According to r²SCAN, a self-trapped hole polaron in MgBaF₄ (#36) has an E_ST of 1.96 eV, a level position above the VBM of 4.96 eV and a strain energy of the distorted lattice of 3.00 eV.
According to r2SCAN+rVV10, a self-trapped electron in Cd2ZnTe3 (Cc) (remark: no self-trapped carrier was found) has an E_ST of 0.00 eV.
According to r²SCAN, a self-trapped hole in luzonite-type InGa3P4 (P-43m) (remark: no self-trapped carrier was found) has an E_ST of 0.00 eV.
At the r²SCAN level, a self-trapped electron in Cu8SiSe6 (Pmn21) (remark: By its imaginary polar vibration the perfect crystal would distort at 0 K, and these numbers are for the undistorted form; no self-trapped carrier was found) shows an E_ST of 0.00 eV.